Calculated properties

Sb single atom + V_S(top) + V_S(bottom), same column, in free-standing 1H-MoS2 monolayer; rev-vdW-DF2 on r2SCAN+rVV10 geometries (remark: the same calculation in r2SCAN+rVV10 missed its lab check); binding energy (at its deepest site, against the free atom, positive if bound) 3.03 eV; energy relative to the free atom (at the transition state for passing through) 0.68 eV; energy relative to an adatom on the pristine sheet (at its deepest site) -2.54 eV; energy relative to an adatom on the pristine sheet (at the transition state for passing through) 1.17 eV
Rh (elemental rhodium) (Fm-3m), Al–Al solute pair (both atoms on Rh lattice sites), 108-site supercell; r2SCAN (remark: this method missed its lab check on indium's pairs in Cu and Ag); binding energy (of the most stable configuration found, positive if they attract) -0.037 eV
one Sn atom on a substrate-free InSe single layer with an isolated Se vacancy in the uppermost Se plane; RPBE on r2SCAN+rVV10 geometries (remark: the same calculation in r2SCAN+rVV10 missed its lab check); binding energy (at its deepest site, against the free atom, positive if bound) 1.71 eV; energy relative to the free atom (at the transition state for passing through) 0.26 eV; energy relative to an adatom on the pristine sheet (at its deepest site) -0.79 eV; energy relative to an adatom on the pristine sheet (at the transition state for passing through) 1.18 eV
one Ga atom on a free-standing graphene monolayer with a divacancy and 4 substitutional N at its rim; rev-vdW-DF2 on r2SCAN+rVV10 geometries (remark: the same calculation in r2SCAN+rVV10 missed its lab check); binding energy (at its deepest site, against the free atom, positive if bound) 4.79 eV; energy relative to an adatom on the pristine sheet (at its deepest site) -3.77 eV